DFT-r2SCAN predicts that the recoil ejection of CuCl from the surface of initially bare Cu(110), then modified (added Cl: 8.4 per nm²) (kick along the outward normal to the group CuCl as a whole with ligands that it shared with its neighbours, which has 7 Cu-Cu, 1 Cu-Cl and 2 Cl-Cu bonds to the surface and whose Cu lies 1.82 Å below the highest atom, 0.72 nm² cell at 0 K) has an average QTAIM charge of the Cl atoms directly bonded to it before the impulse of -0.51 e and an average QTAIM charge of the Cu atoms directly bonded to it before the impulse of 0.14 e.